First-principles data

At the PBE+D3(BJ) level, HfNb3S8 [P2/m] shows a density ρ of 5.211 g cm⁻³ and a mean nearest-neighbor separation of 2.476 Å.